DFT results

At the r²SCAN level, Ba2CuAgGe6 (space group Amm2) shows an average distance from Ag to its 5 nearest neighbors of 2.676 Å.